Computed values

[DFT (LDA)] fcc Cu Σ3(111)[1-10] symmetric tilt GB (coherent twin) with Co solute, substitutional (Cu replaced), solute loading 1.51 atoms per nm² (remark: the solute's site lies off the boundary plane): moment on the Co solute atom = 0.99 μB